First-principles data

Zr-Mn-Rh compound Zr5MnRh4 (space group P4/mmm) by r2SCAN → E_form -0.7 eV atom⁻¹
YOBr (space group R-3m) by LDA → atomic volume 20 Å³/atom
V-Pb compound VPb (space group P213) by PET-OMat-S (machine-learned potential) → atomic volume 20 Å³/atom
γ′-TaCo3, +3% [111] uniaxial strain by rMS-RPBEl → near-Fermi-level density of states (DOS, window half-width ≈ 0.2 eV) 0.679 states/eV per atom, Fermi velocity averaged over the Fermi surface 2.944 10⁵ m/s, total energy per atom referenced to zero strain 14.26 meV/atom, uniaxial stress σ (positive in tension) 12.96 GPa
Pt-Cu compound Pt3Cu4 (space group R3m) by vdW-DF2 → near-Fermi-level density of states (DOS, window half-width ≈ 0.2 eV) 0.477 states/eV per atom
Y6Ga3O2 (space group I4/mmm) by PBEsol → bulk modulus 79 GPa
YGaN2 (yttrium gallium nitride) (space group P-3m1) by M05 → theoretical minimum vertical band gap 2.340 eV, median energy of optical excitations 7.116 eV
Cs3AsO4 (space group Imm2) by MACE-MPA-0+D3(BJ) (machine-learned potential) → E_form -1.9 eV atom⁻¹ [measured: Cs3AsO4 (phase not stated): formation enthalpy -1668.5 kJ/mol (298.15 K)]
Ba2SrI6 (space group P-62m) by DD-RSH-CAM → theoretical minimum vertical band gap 4.474 eV
YAlCl6 (yttrium aluminum chloride) (space group C2) by rev-vdW-DF2 → E_form -2.1 eV atom⁻¹
NaCdF3 (sodium cadmium fluoride) (space group R3c), in the NaHgF3 lattice by PBEsol → bulk modulus 45 GPa
In2CuMnS4 (indium copper manganese sulfide) (space group Amm2) by HSEsol → theoretical band gap 0.0 eV
VBSe (space group R-3m), in the NbBSe lattice by HSE06 → near-Fermi-level density of states (DOS, window half-width ≈ 0.2 eV) 0.192 states/eV per atom
Hf3Mo2C2N3 (space group R3m) by r2SCAN → atomic volume 11 Å³/atom
K2GeI4 (space group I4/mmm) by HLE17 → theoretical minimum vertical band gap 1.395 eV
B2O3-I, -3% [0001] uniaxial strain by r2SCAN → total energy per atom referenced to zero strain 2.298 meV/atom, uniaxial stress σ (positive in tension) -2.156 GPa